We ran r2SCANh on filled skutterudite LaRu4Sb12 and found that its V/N is 24 Å3/atom. When B2 caesium iodide is calculated with revTPSS, the single-crystal elastic constant C33 is 21.9 GPa, the single-crystal elastic constant C44 is 5.8 GPa and the single-crystal elastic constant C66 is 5.8 GPa. Experiment gives it a C44 of 6.2 GPa (single crystal, 298 K, adiabatic).